Calculated properties

Within rev-vdW-DF2//r²SCAN+rVV10, the reaction HfCp(NMe2)3 → C11H22HfN3* + H* (by C-H scission; HfCp(NMe2)3 = (cyclopentadienyl)tris(dimethylamido)hafnium) at a full inhibitor layer of 1,2,4-triazole (bound by triazole → C2H3N3*; 3.8 per nm²), less one molecule per cell, on clean Ru(0001) (lateral cell area: 1.57 nm²) (remark: not checked against measurements) is found to have an ETS − E(separated reactants) of -0.11 eV, an activation energy Ea referenced to the adsorbed state of 0.93 eV, a transition-state destabilization by the inhibitor (positive if raised), inhibited minus uninhibited surface at their respective best sites of 2.22 eV and a reaction energy from the separated reactants to the adsorbed products of -0.97 eV.
Within optB88-vdW//r²SCAN+rVV10, the reaction [C2H3O2]* + HfCpCl3 → Cl* + [C2H3O2]Hf(C5H5)Cl2* (HfCpCl3 = trichloro(cyclopentadienyl)hafnium) at a full inhibitor layer of acetic acid (bound by AcOH → C2H3O2* + ½ H2; 7.4 per nm²) on clean W(110) (lateral cell area: 1.48 nm²) (remark: not checked against measurements; from a constrained structure, not a true saddle) is found to have an ETS − E(separated reactants) of 4.00 eV and an activation energy Ea referenced to the adsorbed state of 4.70 eV.
The reaction [C4H12NSi]* + Ru(chd)(CO)3 → [C4H12NSi]Ru(chd)(CO)2* + CO (Ru(chd)(CO)3 = tricarbonyl(1,3-cyclohexadiene)ruthenium) at a full inhibitor layer of bis(dimethylamino)dimethylsilane (bound by SiMe2(NMe2)2 + H* → SiC4H12N* + C2H7N; 2.1 per nm²), less one molecule per cell, on amorphous SiO2 with 4.1 OH per nm² (1.45 nm² cell) was studied in r²SCAN+rVV10 (remark: not checked against measurements; an unconfirmed saddle; one patch of a glass that a learned potential made; the reference layer relaxed to a lower form; the slab has a lower form), where its ETS − E(separated reactants) equals 1.32 eV and its activation energy Ea referenced to the adsorbed state equals 2.03 eV.
The reaction O-H* + MoO2Cl2 → O-MoO2Cl* + HCl at a full inhibitor layer of bis(dimethylamino)dimethylsilane (bound by SiMe2(NMe2)2 + H* → SiC4H12N* + C2H7N; 1.8 per nm²), less one molecule per cell, on amorphous Al2O3 with 7.2 OH/nm² (lateral cell area: 1.11 nm²) was studied in HSE06-D3(BJ)//r²SCAN+rVV10 (remark: not checked against measurements; one patch of a glass that a learned potential made; the slab has a lower form), where its ETS − E(separated reactants) equals -0.85 eV, its activation energy Ea referenced to the adsorbed state equals 0.69 eV, its reaction energy from the separated reactants to the adsorbed products equals -1.43 eV and its ΔEr for non-interacting reactants going to non-interacting products equals -0.93 eV.
The reaction N-H* + HfCl4 → N-HfCl3* + HCl at a full inhibitor layer of 1,2-ethanedithiol (bound by ethanedithiol + NH2* → C2H5S2* + NH3; 3.4 per nm²), less one molecule per cell, on amorphous Si3N4 with surface densities of 4.3 NH2 and 4.3 NH per nm² (lateral cell area: 1.16 nm²) was studied in r²SCAN+rVV10 (remark: not checked against measurements; a lower path may exist; an unconfirmed saddle; its edge-sharing tetrahedra may be unusually reactive; one patch of a glass that a learned potential made; the reference layer relaxed to a lower form; the slab has a lower form), where its ETS − E(separated reactants) equals 0.39 eV, its activation energy Ea referenced to the adsorbed state equals 1.63 eV and its transition-state destabilization by the inhibitor (positive if raised), inhibited minus uninhibited surface at their respective best sites equals 1.68 eV.
Within rev-vdW-DF2 on r²SCAN+rVV10 geometries, the reaction B-O + HCl → B-Cl + H-O of one molecule with one B-O bond in BPSG dielectric containing three boron and two phosphorus atoms per 14 silicon atoms (represented by Si28B6P4O75) (on average for 3 bonds taken as representative) (remark: barely checked against measurements; the glass is a bond-switching model; probably about 0.2 eV too low, to judge by coupled cluster on molecules; at some sites the attacked bond doesn't fully break) is found to have an energy of the activated complex relative to the free gas and the bare glass of 1.42 eV and an activation barrier ΔE‡ referenced to the molecule's most stable precursor state at the bond of 1.49 eV.
The reaction MoO2Cl2 → MoO2Cl2* (between the inhibitors) at a full inhibitor layer of pivalic acid (bound by tBuCOOH → C5H9O* + O* + ½ H2; 2.6 per nm²) on bare Mo(110) (1.54 nm² cell) was studied in r²SCAN+rVV10 (remark: not checked against measurements; the inhibitors move aside, over an unknown barrier; the top may be a constrained point on the way into the layer), where its ETS − E(separated reactants) equals -0.19 eV and its activation energy Ea referenced to the adsorbed state equals 0.29 eV.
Within r²SCAN+rVV10, the reaction [C4H10O3P]* + Ru(chd)(CO)3 → [C4H10O3P]Ru(chd)(CO)2* + CO (Ru(chd)(CO)3 = tricarbonyl(1,3-cyclohexadiene)ruthenium) at a full inhibitor layer of butylphosphonic acid (bound by BuPO3H2 → PC4H10O3* + ½ H2; 5.6 per nm²) on bare TiN(100) (1.78 nm² cell) (remark: not checked against measurements; from a constrained structure, not a true saddle) is found to have an ETS − E(separated reactants) of 7.70 eV.
The reaction Ru(EtCp)2 → C14H17Ru* + H* (by C-H scission; Ru(EtCp)2 = bis(ethylcyclopentadienyl)ruthenium) at a full inhibitor layer of ethanethiol (bound by EtSH → C2H5S* + ½ H2; 6.1 per nm²), less one molecule per cell, on clean Cu(111) (lateral cell area: 1.48 nm²) was studied in r²SCAN+rVV10 (remark: not checked against measurements), where its ETS − E(separated reactants) equals 0.80 eV, its activation energy Ea referenced to the adsorbed state equals 1.58 eV, its transition-state destabilization by the inhibitor (positive if raised), inhibited minus uninhibited surface at their respective best sites equals 0.84 eV and its reaction energy from the separated reactants to the adsorbed products equals 0.15 eV.
Within HSE06-D3(BJ)//r²SCAN+rVV10, the reaction O-H* + MoF6 → O-MoF5* + HF (with that O pulled off the surface) on amorphous HfO2 with 6.7 OH per nm² (1.19 nm² cell) (remark: r2SCAN+rVV10 missed its lab check on barriers; a higher saddle may lie on the way; a lower path may exist; one patch of a glass that a learned potential made; other bonds change too) is found to have an ETS − E(separated reactants) of -1.61 eV.
The reaction Si-CH3 + H2O → Si-OH + CH4 of one molecule with one Si-CH3 bond in porous organosilica glass (SiCOH) with Me/Si = 2/3 (simulation cell: Si27C18O45H54) (one site picked for a low-lying product, d(Si–C) = 1.84 Å, attacked Si bound to 3 O + 1 C, leaving C to 3 H + 1 Si, ∠Si–C–X = 110°, 111°, 111°) was studied in PBE0-D3(BJ) on r²SCAN+rVV10 geometries (remark: barely checked against measurements; the glass is a bond-switching model; probably about 0.2 eV too low, to judge by coupled cluster on molecules), where its energy of the activated complex relative to the free gas and the bare glass equals 1.96 eV and its activation barrier ΔE‡ referenced to the molecule's most stable precursor state at the bond equals 2.10 eV.